We ran HSE06 on interstitial Mg in wurtzite AlN (P63mc) (neutral) and found that its distance from Mg to Al (the nearest Al) is 2.28 Å, its stretching force constant between Mg and Al (the nearest Al) is 10.8 eV/Å², its distance from Mg to Al (the 2nd to 5th nearest Al) is 2.47 Å and its stretching force constant between Mg and Al (the 2nd to 5th nearest Al) is 6.9 eV/Å².